Simulation summary

Na3In (Fm-3m)
functional: LDA
N(E) within ~0.4 eV of E_F: 0.532 states/eV per atom
mixing energy relative to Na and In in the Im-3m structure: -70.75 meV/atom
Hill-averaged shear modulus G_H: 6.46 GPa
polycrystalline Young's modulus (Hill): 17.18 GPa
Poisson's ratio (Voigt–Reuss–Hill average): 0.329

VSi (Amm2)
functional: revPBE
calculated energy band gap: 0.00 eV

RbZrFeAs2 (I-4m2), (100) surface, 8.4 Å film
functional: WC
magnetic moment: 0.48 μB/atom

K5Ba2Sb3 (I4/mmm)
functional: PET-MAD-S 1.6 (machine-learned potential)
volume per atom: 44.3 Å^3/atom